DFT results

When the (001) surface of Au2Cu [C2/c] (6.8 Å film) is calculated with EAM (force field), the surface energy γ is 1.3 J/m².
We ran HSE06@PBE on the (100) surface of tetragonal zirconium oxide (7.2 Å film) and found that its electron affinity is 1.7 eV. When ZrO2 (phase not stated) is measured, the electron affinity is 2.5 eV.
We ran CHGNet 0.3.0 (machine-learned potential) on the (001) surface of B4Fe2Mo [Immm] (12.5 Å film) and found that its surface energy γ is 1.1 J/m².
We ran r2SCAN on a sheet of BAs (boron monoarsenide) [P63/mmc] (4 layers) and found that its ionization potential (IP) is 5.2 eV.
When the In(Ba) defect in Ba2GaO6Ta [Fm-3m] (1 in 8) is calculated with r2SCAN, the computed widest band gap in the vicinity of the Fermi level is 2.503 eV and the computed HOMO-LUMO gap is 0.384 eV.
We ran PBE on S4SnTi [Imma] and found that its average volume per atom is 22 Å^3/atom.
When a sheet of Se4SnTa is calculated with r2SCAN, the workfunction is 5.3 eV.
When the Se(Br) defect in ordered CsCl0.5Br0.5 [R-3m] (1 in 7) is calculated with PBEsol+D3(BJ) (remark: doubtful: it includes the strain energy of another functional's geometry), the substitution energy E_sub is 3.5 eV.